First-principles data

Calculations on Si substituting for Bi in InBiC3N6 (space group R3c) (1 in 4) with HSE03 yield a theoretical energy of the lowest unoccupied state relative to the highest occupied state of 0.514 eV and a largest local magnetic moment (spin contribution) of 0.217 μ_B.
Calculations on a neutral Si vacancy (site 1 of 3) in ordered Ge0.75Si0.25 (space group P3m1, no. 156) (36-atom supercell) with optB88-vdW yield a theoretical energy of the lowest unoccupied state relative to the highest occupied state of 0.000 eV.
Calculations on a neutral interstitial B atom in 2H-CrSe2 (24-atom simulation cell, +1% equibiaxial strain parallel to (0001)) with rev-vdW-DF2 yield a theoretical energy of the lowest unoccupied state relative to the highest occupied state of 0.193 eV.
With r²SCAN, we obtain for a Sb dopant on a S site (site 6 of 6) in ordered Mg0.125Zn0.875S0.75Se0.25 (space group P3m1, no. 156) (16.7% Sb-doped) a theoretical energy of the lowest unoccupied state relative to the highest occupied state of 0.000 eV.
Calculations on Te substituting for As (site 6 of 6) in In3Ga2AlAs6 (space group P3m1) (1 in 18) with optB88-vdW yield a theoretical energy of the lowest unoccupied state relative to the highest occupied state of 0.000 eV.
Calculations on an As dopant on a Ge site in ordered Ge0.125Si0.875 (space group R3m, no. 160) (in-plane biaxial strain of +1%, (0001) orientation (pseudocubic {111}), 1-in-4 substitution) with LDA yield a theoretical energy of the lowest unoccupied state relative to the highest occupied state of 0.000 eV.
Calculations on an Al dopant on a Sn site in ordered Sn0.125Si0.375Ge0.5 (space group P-43m, no. 215) (on 1 of 4 sublattice sites) with GFN1-xTB (tight binding) yield a theoretical energy of the lowest unoccupied state relative to the highest occupied state of 0.000 eV.
With r²SCAN, we obtain for a Cl dopant on a Se site in GeSb2SeTe3 (space group R3m, no. 160) (biaxially strained by -1.5% in the ordered crystal's own (0001) plane, 1 out of 4) a theoretical energy of the lowest unoccupied state relative to the highest occupied state of 0.000 eV.
Calculations on substitutional As in Ge (6.25% As-doped) with GGA-PBE yield a theoretical energy of the lowest unoccupied state relative to the highest occupied state of 0.000 eV.
Calculations on a neutral Se-on-S antisite defect in PdSeS (space group P2_12_12_1, no. 19) (24-atom supercell) with GGA-PBE yield a theoretical energy of the lowest unoccupied state relative to the highest occupied state of 0.000 eV.
Calculations on HgGa7As8 (space group Cm, no. 8) (near pair) with GGA-PBE yield a theoretical energy of the lowest unoccupied state relative to the highest occupied state of 0.000 eV.
With r2SCAN+rVV10, we obtain for a neutral Sn-on-Se antisite defect in Sn2GeSeTe2 (space group P3m1, no. 156) (24-atom supercell) a theoretical energy of the lowest unoccupied state relative to the highest occupied state of 0.000 eV.
Calculations on Ag substituting for Sn in SnZnTe2 (space group Pm) (25% Ag) with GGA-PBEsol yield a theoretical energy of the lowest unoccupied state relative to the highest occupied state of 0.000 eV.
With r2SCAN+D3(BJ), we obtain for In5SiGa2Te2Se6 (space group Cm) (middle pair) a theoretical energy of the lowest unoccupied state relative to the highest occupied state of 0.000 eV.
With SCAN, we obtain for a neutral Cd vacancy in wurtzite CdO (space group P6_3mc, no. 186) (36-atom simulation cell, -1% equibiaxial strain parallel to (0001)) a theoretical energy of the lowest unoccupied state relative to the highest occupied state of 0.000 eV.
Calculations on a neutral Li interstitial in ZrSnS2Se2 (space group Pm) (24-atom cell) with PBE+D3(BJ) yield a theoretical energy of the lowest unoccupied state relative to the highest occupied state of 0.000 eV.
With WC, we obtain for a neutral Sn vacancy (site 3 of 3) in ordered Sn0.25Si0.25Ge0.5 (space group P1, no. 1) (24-atom supercell) a theoretical energy of the lowest unoccupied state relative to the highest occupied state of 0.000 eV.
Calculations on ordered SnS1.25Se0.5Te0.25 (space group Cm, no. 8) with AM05 yield a theoretical energy of the lowest unoccupied state relative to the highest occupied state of 0.182 eV.
Calculations on a Sn dopant on an In site in ordered InSb0.75As0.25 (space group P-43m, no. 215) (25% Sn-doped) with r²SCAN yield a theoretical energy of the lowest unoccupied state relative to the highest occupied state of 0.000 eV.
With r²SCAN, we obtain for a Sn dopant on a Ga site (site 3 of 4) in ordered In0.2Ga0.8As (space group Cm, no. 8) (on 1 of 12 sublattice sites) a theoretical energy of the lowest unoccupied state relative to the highest occupied state of 0.000 eV.
Calculations on N substituting for O (site 5 of 6) in SnSiO4 (space group P2) (4.17% N) with PBE0 yield a theoretical energy of the lowest unoccupied state relative to the highest occupied state of 3.513 eV, a net spin magnetization integrated over the cell of 1 μ_B and a largest local magnetic moment (spin contribution) of 0.600 μ_B.
Calculations on an In dopant on a Sn site (site 1 of 4) in ordered Sn0.25Ge0.5625Si0.1875 (space group P3m1, no. 156) (8.33% In-doped) with LDA yield a theoretical energy of the lowest unoccupied state relative to the highest occupied state of 0.000 eV.
With GGA-PBEsol, we obtain for Si substituting for N (next to 1 Ge and 3 Zn) in ZnGeN2 (space group R3m) (under -0.8% of biaxial strain in the (0001) plane (on the ordered crystal's own axes), 1 in 14) a theoretical energy of the lowest unoccupied state relative to the highest occupied state of 0.000 eV.
With rev-vdW-DF2, we obtain for a neutral Ge-on-Si antisite defect (site 3 of 3) in ordered Ge0.625Si0.375 (space group P3m1, no. 156) (32-atom supercell) a theoretical energy of the lowest unoccupied state relative to the highest occupied state of 0.093 eV.